Simulation summary

SiTe2 (space group I-42d) | r2SCAN meta-GGA | elastic modulus C33 27.90 GPa | elastic modulus C44 19.98 GPa | Poisson's ratio (Voigt–Reuss–Hill average) 0.230 | polycrystalline P-wave velocity 2.693 km s⁻¹ | polycrystalline shear wave velocity 1.595 km s⁻¹ | Debye temperature ΘD from the average sound velocity 161.4 K
CaZnGe (space group P63/mmc) | r2SCAN meta-GGA | enthalpy of formation -0.62 eV/atom
baddeleyite-type TiO2 | r2SCAN meta-GGA | unit-cell edge length a 4.804 Å | lattice parameter b 4.866 Å | cell length c 5.041 Å | ρ_calc 4.570 g/cm³ | average nearest-neighbor distance 1.906 Å | β (conventional cell) 99.87 degrees; vs expt.: density 4.72 g/cm³ (akaogiite)
NiMn (space group R-3m) | r2SCAN meta-GGA (remark: without LO-TO splitting) | maximum zone-center phonon frequency (no LO-TO splitting) 275 cm^-1
Zn2VO4 (space group Fd-3m) | AM05 | magnetization M 0.14 Bohr magnetons per atom
SnPb3SSe2Te (space group Pmm2) | r2SCAN meta-GGA | Γ-point frequency of the computational cell's topmost phonon branch 187.5 cm^-1
CaInSCl (space group R3m) | DFT-LDA | average electron effective mass 0.99 mₑ
ScGa2N3 (space group Imm2) | DSH | theoretical band gap 4.05 eV